Calculated properties

the reaction CoH(PF2)(PF3)* → CoH(PF3)* + PF2* on Al/Co-terminated CoAl(110) by rev-vdW-DF2 => dTS(Co-P), breaking bond 3.69 Å, abs(ν_imag) at the TS, rigid slab 70 1/cm, Q_ads^TS (Bader, net) -0.97 e, ZPE correction to Ea,fwd -0.04 eV